formula & system & functional & remark & result \\
\hline
amorphous In-Ga-Zn-O (In:Ga:Zn = 5:1:3) & In atom (bonded to 5 O at 2.08 to 2.24 Å), defect-free, quenched sample 3 & r²SCAN & such values missed their lab check, which had only other elements; a learned potential made the glass & indium-115 quadrupolar coupling C_Q -198 MHz; electric-field-gradient (EFG) asymmetry η 0.42 \\
amorphous In-Ga-Zn-O (In:Ga:Zn = 10:1:1) & In atom (bonded to 5 O at 2.06 to 2.33 Å), defect-free, quenched sample 1 & HSE06 on r2SCAN geometries & such values missed their lab check, which had only other elements; a learned potential made the glass; the sign means little, as η is near 1 & indium-115 quadrupolar coupling C_Q -340 MHz \\
amorphous indium gallium oxide with an atomic In:Ga ratio of 2:1 & In atom (bonded to 6 O at 2.16 to 2.31 Å), defect-free, quenched sample 1 & HSE06 on r2SCAN geometries & such values missed their lab check, which had only other elements; a learned potential made the glass & indium-115 quadrupolar coupling C_Q -97 MHz \\
glassy InGaZnO$_{4}$ & In atom (bonded to 5 O and 1 H; to 6 O without the defect; 2.18 Å from the defect) at an O vacancy holding two H (charge +2; as one H on metal and a hydroxyl; the missing O was bonded to 3 In and 1 Zn; nearest metals In at 2.0 Å, In at 2.3 Å, In at 2.4 Å, Zn at 2.4 Å and Zn at 3.0 Å) & LAK on r2SCAN geometries & such values missed their lab check, which had only other elements; a learned potential made the glass & indium-115 quadrupolar coupling C_Q 199 MHz \\
amorphous In-Ga-Zn-O (In:Ga:Zn = 2:2:1) & In atom (bonded to 6 O at 2.10 to 2.29 Å), defect-free, quenched sample 1 & HSE06 on r2SCAN geometries & such values missed their lab check, which had only other elements; a learned potential made the glass & indium-115 quadrupolar coupling C_Q -233 MHz \\
amorphous indium gallium oxide with an atomic In:Ga ratio of 1:1 & In atom (bonded to 5 O; 3.42 Å from the defect) at an O vacancy (charge +2; the missing O was bonded to 1 In and 2 Ga; nearest metals Ga at 1.9 Å, In at 2.5 Å, Ga at 2.7 Å, In at 3.4 Å and Ga at 3.5 Å) & LAK on r2SCAN geometries & such values missed their lab check, which had only other elements; a learned potential made the glass; includes a lasting rearrangement of the glass & indium-115 quadrupolar coupling C_Q 331 MHz \\
amorphous In-Ga-Zn-O (In:Ga:Zn = 4:1:1) & In atom (bonded to 5 O; 3.29 Å from the defect) at an O vacancy holding one H (charge +1; as H on metal; the missing O was bonded to 2 In and 1 Ga; nearest metals In at 2.0 Å, In at 2.2 Å, Ga at 2.9 Å, In at 3.3 Å and In at 3.9 Å) & LAK on r2SCAN geometries & such values missed their lab check, which had only other elements; a learned potential made the glass; includes a lasting rearrangement of the glass & indium-115 quadrupolar coupling C_Q 118 MHz \\
amorphous indium zinc oxide with an atomic In:Zn ratio of 1:5 & In atom (bonded to 5 O; 2.60 Å from the defect) at interstitial H (charge -1; as a hydroxyl; nearest metals Zn at 2.4 Å, Zn at 2.5 Å, In at 2.6 Å, Zn at 2.7 Å and In at 2.9 Å) & r²SCAN & such values missed their lab check, which had only other elements; a learned potential made the glass; it may ionize in a larger cell; metals trap two of the electrons, and in HSE06 such forms are almost never as stable as charge +1 & indium-115 quadrupolar coupling C_Q 183 MHz; electric-field-gradient (EFG) asymmetry η 0.62 \\
amorphous In-Ga-Zn oxide (In:Ga:Zn = 2:1:1) & In atom (bonded to 5 O at 2.06 to 2.43 Å), defect-free, quenched sample 3 & r²SCAN & such values missed their lab check, which had only other elements; a learned potential made the glass & indium-115 quadrupolar coupling C_Q 230 MHz; electric-field-gradient (EFG) asymmetry η 0.38 \\
amorphous indium gallium oxide with an atomic In:Ga ratio of 3:1 & In atom (bonded to 5 O at 2.00 to 2.25 Å), defect-free, quenched sample 2 & HSE06 on r2SCAN geometries & such values missed their lab check, which had only other elements; a learned potential made the glass & indium-115 quadrupolar coupling C_Q -129 MHz \\
amorphous In-Ga-Zn oxide (In:Ga:Zn = 1:2:1) & In atom (bonded to 5 O; 3.67 Å from the defect) at interstitial H (charge -1; as H on metal; nearest metals Ga at 1.6 Å, Ga at 2.4 Å, Ga at 2.7 Å, Ga at 2.8 Å and Zn at 3.4 Å) & LAK on r2SCAN geometries & such values missed their lab check, which had only other elements; a learned potential made the glass; usually not the lowest form at this charge & indium-115 quadrupolar coupling C_Q 86 MHz \\
amorphous In-Ga-Zn-O (In:Ga:Zn = 3:1:2) & In atom (bonded to 5 O; 3.62 Å from the defect) at interstitial H (charge +1; as a hydroxyl; nearest metals In at 2.5 Å, Zn at 2.5 Å, Zn at 2.5 Å, Ga at 2.7 Å and Ga at 3.0 Å) & r²SCAN & such values missed their lab check, which had only other elements; a learned potential made the glass & indium-115 quadrupolar coupling C_Q -110 MHz; electric-field-gradient (EFG) asymmetry η 0.87 \\
amorphous In-Ga-Zn-O (In:Ga:Zn = 4:2:3) & In atom (bonded to 5 O at 2.07 to 2.29 Å), defect-free, quenched sample 4 & r²SCAN & such values missed their lab check, which had only other elements; a learned potential made the glass & indium-115 quadrupolar coupling C_Q 325 MHz; electric-field-gradient (EFG) asymmetry η 0.43 \\
amorphous In-Ga-Zn-O (In:Ga:Zn = 3:2:1) & In atom (bonded to 6 O; 3.69 Å from the defect) at an O vacancy holding one H (charge +1; as H on metal; the missing O was bonded to 3 In and 1 Ga; nearest metals In at 1.9 Å, In at 2.2 Å, In at 2.6 Å, Ga at 2.7 Å and In at 3.8 Å) & r²SCAN & such values missed their lab check, which had only other elements; a learned potential made the glass & indium-115 quadrupolar coupling C_Q 140 MHz; electric-field-gradient (EFG) asymmetry η 0.45 \\
glassy In$_{2}$O$_{3}$ & In atom (bonded to 5 O; 3.99 Å from the defect) (the lower in coupling of 2 such) at an O vacancy (charge 0; the missing O was bonded to 4 In; nearest metals In at 2.0 Å, In at 2.0 Å, In at 2.4 Å, In at 2.7 Å and In at 4.0 Å) & HSE06 on r2SCAN geometries & such values missed their lab check, which had only other elements; a learned potential made the glass; it may ionize in a larger cell & indium-115 quadrupolar coupling C_Q -191 MHz \\
amorphous In-Ga-Zn-O (In:Ga:Zn = 1:3:6) & In atom (bonded to 6 O at 2.08 to 2.31 Å), defect-free, quenched sample 2 & HSE06 on r2SCAN geometries & such values missed their lab check, which had only other elements; a learned potential made the glass & indium-115 quadrupolar coupling C_Q 180 MHz \\
amorphous In-Ga-Zn-O (In:Ga:Zn = 5:1:6) & In atom (bonded to 5 O; 3.80 Å from the defect) at an O vacancy holding one H (charge -1; as H on metal; the missing O was bonded to 2 In and 2 Zn; nearest metals Zn at 1.9 Å, In at 2.1 Å, In at 2.1 Å, Zn at 2.5 Å and In at 3.2 Å) & HSE06 on r2SCAN geometries & such values missed their lab check, which had only other elements; a learned potential made the glass; it may ionize in a larger cell; metals trap two of the electrons, and in HSE06 such forms are almost never as stable as charge +1 & indium-115 quadrupolar coupling C_Q -320 MHz \\
amorphous In-Ga-Zn-O (In:Ga:Zn = 3:1:1) & In atom (bonded to 6 O; to 5 O without the defect; 2.53 Å from the defect) at interstitial H (charge -1; as a hydroxyl; nearest metals Ga at 2.3 Å, In at 2.5 Å, In at 2.5 Å, In at 2.8 Å and Ga at 2.9 Å) & HSE06 on r2SCAN geometries & such values missed their lab check, which had only other elements; a learned potential made the glass; it may ionize in a larger cell; metals trap two of the electrons, and in HSE06 such forms are almost never as stable as charge +1; includes a lasting rearrangement of the glass & indium-115 quadrupolar coupling C_Q 110 MHz \\
amorphous In-Zn oxide (In:Zn = 1:1) & In atom (bonded to 5 O; 3.91 Å from the defect) at an O vacancy (charge 0; the missing O was bonded to 1 In and 3 Zn; nearest metals In at 1.5 Å, Zn at 1.7 Å, Zn at 2.4 Å, Zn at 2.4 Å and In at 3.4 Å) & HSE06 on r2SCAN geometries & such values missed their lab check, which had only other elements; a learned potential made the glass & indium-115 quadrupolar coupling C_Q 276 MHz \\
amorphous indium zinc oxide with an atomic In:Zn ratio of 1:3 & In atom (bonded to 5 O; to 6 O without the defect; 2.10 Å from the defect) at an O vacancy (charge +2; the missing O was bonded to 2 In and 2 Zn; nearest metals In at 2.1 Å, Zn at 2.6 Å, Zn at 2.6 Å, In at 2.7 Å and Zn at 3.2 Å) & r²SCAN & such values missed their lab check, which had only other elements; a learned potential made the glass; includes a lasting rearrangement of the glass & indium-115 quadrupolar coupling C_Q -272 MHz; electric-field-gradient (EFG) asymmetry η 0.73 \\
amorphous In-Ga-Zn-O (In:Ga:Zn = 2:1:2) & In atom (bonded to 5 O; 3.82 Å from the defect) at interstitial H (charge -1; as H on metal; nearest metals Zn at 1.8 Å, In at 1.9 Å, Zn at 2.4 Å, In at 3.3 Å and Zn at 3.4 Å) & LAK on r2SCAN geometries & such values missed their lab check, which had only other elements; a learned potential made the glass; usually not the lowest form at this charge & indium-115 quadrupolar coupling C_Q 188 MHz \\